1. SrSnV2O8 (space group C2/c), N substituting for O, 8f position, fractional coordinates 0.23, 0.23, 0.21, synthesis conditions most favouring the defect: r2SCAN with HSE06 band edges (remark: further charges may be stable) formation energy ΔE_f with the Fermi level at the center of the bandgap 4.20 eV
2. ordered Ge0.1875Si0.8125 (space group P1), (1-23) surface plane, top layer GeSi7, then Ge2Si6, from the bulk band edges: r²SCAN VBM depth below vacuum 5.13 eV
3. SrBi3 (space group Pm-3m), (110) surface plane, top layer SrBi, then 2 Bi: r2SCAN+rVV10 work function 3.16 eV
4. CsEuS2 (space group R-3m), (10-14) surface plane, top layer S, then CsEu: r2SCAN+rVV10 site-projected magnetic moment of the outermost Eu atoms 6.34 μB
5. VIr2Al8 (space group Immm), (011) surface plane, top layer V, then Al: r²SCAN work function 3.36 eV
6. Bi6WO12 (space group R-3), interstitial H: HSE06 (remark: further charges may be stable) (+1/-1) defect level above the top of the valence band 2.91 eV, (+1/-1) defect level below the bottom of the conduction band 0.42 eV
7. B1 NdP, (111) surface plane, top layer half a layer of Nd, then P: r²SCAN isotropic part of the surface stress tensor (positive for tension) -0.6 N/m
8. ZrPtGe (space group Pnma), single gallium impurity atom: r²SCAN (remark: it replaces Ge) E_sol at the solubility limit 0.19 eV, solute relaxation volume 0.3 Å³ per solute atom
9. NdCoC2 (space group Cc), (010) surface plane, top layer C, then NdCoC: r²SCAN isotropic part of the surface stress tensor (positive for tension) -0.2 N/m
10. stannite CuZn2GaSe4 (space group I-42m), (110) surface, ending in Zn2Se2 over CuGaSe2, from the bulk band edges: HSE06 electron affinity 4.12 eV
11. MnRhSi (space group Pnma), (001) surface plane, top layer Mn, then Si: r²SCAN work function 4.06 eV
12. corundum (Al2O3), (10-11) surface plane, top layer O, then Al, O and Al, from the bulk band edges: HSE06 electron affinity 1.27 eV [experiment: Al2O3 (phase not stated): electron affinity = 1.92 eV]
13. CaCuP2O7 (space group P21/c), (001) surface plane, top layer half a layer of O, then P, O, O, half a layer of O and Cu, from the bulk band edges: HSE06 VBM depth below vacuum 11.34 eV
14. Rb2AgVS4 (space group Fddd), (011) surface plane, top layer Rb, then S, from the bulk band edges: HSE06 electron affinity 2.14 eV
15. BaS2 (space group C2/c), Cl substituting for S: HSE06 (remark: further charges may be stable) (+1/-1) defect level above the top of the valence band 1.54 eV, (+1/-1) defect level below the bottom of the conduction band 1.16 eV
16. Nb5GaSn2 (space group I4/mcm), single manganese impurity atom: r²SCAN (remark: it replaces Nb) E_sol at the solubility limit 0.23 eV, solute relaxation volume -2.9 Å³ per solute atom, solute magnetic moment 3.5 μB
17. calcite-type ScBO3, vacancy on the O sublattice, at the chemical potential limit most favorable to the defect: r2SCAN with HSE06 band edges formation energy ΔE_f with the Fermi level at the center of the bandgap 1.58 eV
18. Ba13Sn8Si6As22 (space group I-42m), C substituting for As, 8g site at (0.19, 0, 0.5): r2SCAN+rVV10 with HSE06 band edges (remark: further charges may be stable) no. of unpaired electrons for defect charge 0 1, no. of unpaired electrons for defect charge -1 0.00
19. monoclinic ZrO2, Mg–vacancy defect pair (Mg_{Zr}–V_{O}): r²SCAN (remark: the host may rearrange around Mg_Zr–v_O(+2)) metastable (+2/+1) defect level above the top of the valence band 0.44 eV
20. Ag2CdGeTe2Se2 (space group C2), (100) surface, ending in half a plane of Ag over Te: r2SCAN+rVV10 calculated band gap at the surface 0.33 eV
21. Ag2Ga2TeS3 (space group C2): r2SCAN with HSE06 band edges Fermi-level limit for hole doping measured upward from the top of the valence band 0.19 eV, E_C − E_F at the n-type dopability limit 0.55 eV
22. GeSeS (space group P21/c), Se-on-S antisite defect: r2SCAN+rVV10 with HSE06 band edges (+1/0) defect level above the top of the valence band 0.16 eV, (+1/0) defect level below the bottom of the conduction band 2.45 eV
23. SrCu2Ga5 (space group Immm), (103) surface plane, top layer Cu, then 2 Ga: r²SCAN isotropic part of the surface stress tensor (positive for tension) 1.3 N/m
24. perovskite LaRhO3, Cl substituting for O, 8d: 0.2, 0.55, 0.7: r2SCAN with HSE06 band edges (remark: further charges may be stable) photoluminescence linewidth at 300 K for recombination of a valence-band hole with the defect in charge state 0 0.29 eV
25. bixbyite In2O3 (space group Ia-3), vacancy on the O sublattice: r2SCAN with HSE06 band edges (remark: further charges may be stable) no. of unpaired electrons for defect charge +2 0.00, no. of unpaired electrons for defect charge +1 1, no. of unpaired electrons for defect charge 0 0.00
26. half-Heusler MnNiSb, (100) surface plane, top layer half a layer of Ni, then MnSb: r²SCAN site-projected magnetic moment of the outermost Mn atoms 3.94 μB
27. CaSnO3 (space group R-3), neutral O vacancy, O-rich: r²SCAN energy of formation with atoms fixed at their unrelaxed positions 5.15 eV, change in total magnetization 0.0 μB
28. monoclinic AgSCN, (010) surface plane, top layer S, then C, from the bulk band edges: HSE06 electron affinity 3.14 eV
29. zincblende AlAs, diffusion of interstitial Ge, q = 0: HSE06 three-dimensional migration energy 0.66 eV
30. Ca3Ga2N4 (space group C2/c), vacancy on the N sublattice, at (0.12, 0.33, 0.02), Wyckoff 8f: HSE06 (remark: further charges may be stable) (+3/+2) defect level above the top of the valence band 0.20 eV, (+3/+2) defect level below the bottom of the conduction band 2.98 eV, (+2/+1) defect level above the top of the valence band 0.51 eV, (+2/+1) defect level below the bottom of the conduction band 2.67 eV, (+1/-1) defect level above the top of the valence band 2.55 eV, (+1/-1) defect level below the bottom of the conduction band 0.63 eV
31. Y2Pt6Al (space group C2/m), (001) surface plane, top layer 3 Pt, then Y: r²SCAN isotropic part of the surface stress tensor (positive for tension) 1.0 N/m
32. βII-Li2MnSiO4, (110) surface plane, top layer Mn, then O: r2SCAN+U γ_surf 0.87 J m⁻²